| formula | space group | case | theory | theoretical energy band gap [eV] |
|---|---|---|---|---|
| ScSiSe3 | R-3 | +3% biaxial strain in the (0001) plane | HSE06+D3 | 2.1 |